First-principles data

[GGA-PBEsol] F interstitial at the asymmetric 70° (10 -6 -4 1)/(8 -6 -2 -9) grain boundary in hcp Ru, ML-potential energy ranking 2 of 79 (1 = lowest energy), solute loading 0.99 atoms per nm² (remark: not checked against measurements): solute segregation energy with respect to the most stable solute site in bulk Ru (negative for attraction) = -2.81 eV